Ti4Nb4Re4Hg3 (space group #139) was studied in r2SCAN, where its magnetic moment per atom equals 0.00 μB/atom.
CsTaF6 (cesium hexafluorotantalate) (space group #148) was studied in r2SCAN, where its V/N equals 18.2 Å^3/atom.
Sc2TiO5 (10-1) (space group #15) was studied in HSE06, as a correction to r²SCAN (remark: about 0.9 eV more on a face of like energy), where its electron affinity (EA) from the HSE06 hybrid functional equals 2.84 eV and its IP (HSE06) equals 7.50 eV.
PdCu3Ga2 (space group #164) was studied in r2SCAN, where its bulk modulus equals 151 GPa.
RhPbBi (131) (space group #69) was studied in r2SCAN, where its surface formation energy equals 0.43 J m⁻².
Within r2SCAN, LuCuS2 (space group #156) is found to have a magnetic moment per atom of 0.00 μB/atom.
ZnReSiO2N2 (space group #8) was studied in PBEsol, where its shear modulus G equals 123 GPa and its elastic modulus (E) equals 319 GPa.
Within PBEsol, PbV2O6 (lead metavanadate) (space group #12) is found to have a volumetric mass density of 5.09 g/cm3 and an energy relative to competing phases of -3 meV atom⁻¹. Experimentally, PbV2O6 (Pnma) has a density of 5.88 g/cm³.
CaI2 (space group P-3m1) was studied in r²SCAN+rVV10, where its shear modulus G equals 8 GPa and its elastic modulus (E) equals 20 GPa.
Within r2SCAN, the (112) face of HfGe2 (hafnium digermanide) (space group #129) is found to have an E_vac − E_F of 4.44 eV.
Within r2SCAN, CsV14S4 (space group P4/mmm) (remark: the magnetic order is undecided) is found to have a magnetic moment per atom of 0.05 μB/atom.
Within r²SCAN+rVV10, In2V3Cl8 (space group P63/mmc) is found to have an area-averaged γ of the equilibrium crystal shape (ECS) of 0.20 J m⁻², a fraction of the Wulff shape covered by the predominant {hkl} family of 68 %, a degree of flatness of the equilibrium particle shape of 4, a Wulff shape elongation of 1 and an E_f of a 5 nm nanoparticle of -1.429 eV atom⁻¹.
Within r2SCAN, Rb2Au (space group P42/mnm) is found to have a maximum magnetic moment on an individual atom of 0.05 μB, a magnetisation μ_0M of 0.05 T and an abs(P(E_F)) of 13 %.
W2Ge (space group #129) was studied in rev-vdW-DF2, where its magnetic moment per atom equals 0.00 μB/atom.
Within r²SCAN+rVV10, Li2InGaTe4 (space group I-4) is found to have a magnetic moment per atom of 0.00 μB/atom.
Within r2SCAN, K6W2O9 (space group #225) is found to have a magnetic moment per atom of 0.00 μB/atom.